crystal, symmetry, case, method, result, measured
MnPt, P4/mmm, -, PBE, max. atomic moment 3.68 μB; spontaneous magnetization 0.00 T; Fermi-level spin polarization magnitude 0.0 %; energy gain of the FM state over the most stable alternative spin configuration -310 meV per magnetic atom, "ordered moment = 4.3 μB (for Mn, neutron diffraction)"
Rh3Te4, C2/m, -, PBE, modulus of rigidity 35 GPa; elastic modulus 92 GPa, -
Y3In, Pm-3m, -, r²SCAN, net magnetic moment μ 0.44 μ_B/atom, -
NaAcTcO4, Aem2, -, r²SCAN, computed lowest direct bandgap 1.99 eV, -
CoLiO2, Fd-3m, -, PBE, D_calc 4.96 g cm⁻³; energy relative to competing phases -29 meV per atom; crystal binding energy relative to isolated atoms 4.70 eV per atom, "CoLiO2 (layered, R-3m): density = 5.1 g/cm³ (theoretical density)"
BaAsBr, Pnma, -, PBE, D_calc 5.09 g cm⁻³; energy relative to competing phases 58 meV per atom; crystal binding energy relative to isolated atoms 3.56 eV per atom, -
V2MgO6, I4/mmm, -, r²SCAN, net magnetic moment μ 0.00 μ_B/atom, -
CdBi2S4, C2/m, "gap: own, wavelength: 589, thickness: 500", "r2SCAN+rVV10 with independent particles and r2SCAN+rVV10's gap, at long wavelengths", n(0) (IPA) 3.33; IPA birefringence Δn(0) in the static limit 0.214, -
Mn3Sr4O9, P-6, -, r2SCAN+U, net magnetic moment μ 0.00 μ_B/atom, -
LuRbF4, P4/mmm, -, HSE06, E_form -3.75 eV per atom, -
NiAgK3O3, I4mm, -, r²SCAN, D_calc 3.42 g cm⁻³; energy relative to competing phases 93 meV per atom; crystal binding energy relative to isolated atoms 3.41 eV per atom, -
EuSnBi, I41/amd, -, r2SCAN+rVV10, modulus of rigidity 17 GPa; elastic modulus 46 GPa, -